DFT results

At the r2SCAN+rVV10 level, C10H22MgN4O16P4 (P-1) shows a nearest neighbours (Mg–O) of 2.02 Å. According to r2SCAN+rVV10, CaYbAg2Bi2 (P3m1) has a nearest neighbours (Ag–Bi) of 2.88 Å, a nearest neighbours (Yb–Ag) of 3.11 Å and a nearest neighbours (Ca–Ag) of 3.12 Å. According to r2SCAN+rVV10, C11H9BrN2O2 (P-1) has a nearest neighbours (C–Br) of 1.91 Å. At the r2SCAN meta-GGA level, Hf4Co2Zn5 (P2/m) shows a nearest neighbours (Zn–Zn) of 2.49 Å, a nearest neighbours (Hf–Co) of 2.51 Å and a nearest neighbours (Co–Zn) of 2.55 Å. According to r2SCAN+U, Mn3Sb(PO4)4 (Cm) has a nearest neighbours (P–O) of 1.49 Å, a nearest neighbours (Mn–O) of 1.87 Å and a nearest neighbours (Sb–O) of 1.95 Å. According to r2SCAN meta-GGA, Fe3Ga (I4/mmm) has a nearest neighbours (Fe–Fe) of 2.53 Å and a nearest neighbours (Fe–Ga) of 2.53 Å. According to r2SCAN meta-GGA, Pr3Si2S8Br (C2/c) has a nearest neighbours (Si–S) of 2.11 Å, a nearest neighbours (Pr–S) of 2.91 Å and a nearest neighbours (Pr–Br) of 3.09 Å. According to r2SCAN+rVV10, C10H8N2O2 (C2/c) has a nearest neighbours (C–H) of 1.08 Å, a nearest neighbours (O–N) of 1.29 Å and a nearest neighbours (C–N) of 1.36 Å.